Simulation summary

* beta-Si3N4, O-C pair (O_N–C_Si), q = -1, 3-fold coordinated N site, host N–Si bond lengths 1.73–1.74 Å: r2SCAN (remark: such values missed their lab check) initial-state N 1s binding-energy shift from the perfect crystal (one atom 4.0 Å from the defect's centre, the 3rd highest in value of 3 sorts there) -0.96 eV, initial-state N 1s binding-energy shift from the perfect crystal (one atom 4.0 Å from the defect's centre, the 2nd highest in value of 3 sorts there) -0.84 eV, initial-state N 1s binding-energy shift from the perfect crystal (one atom 4.0 Å from the defect's centre, the highest in value of 3 sorts there) -0.45 eV, initial-state N 1s binding-energy shift from the perfect crystal (one atom 4.8 Å from the defect's centre) -0.91 eV